{"formula": "orthorhombic BaCaPb₄", "sg": "Pnma, no. 62", "case": "(010) plane strained biaxially by +1.5%", "xc": "r²SCAN", "cell volume per atom [Å³ per atom]": 34.6}
{"formula": "orthorhombic Pt₂CoPdNi₄Si₄", "sg": "Amm2, no. 38", "case": "(001) plane strained biaxially by +1%", "xc": "optB86b-vdW", "DOS within ~0.4 eV of EF [states/eV per atom]": 0.383}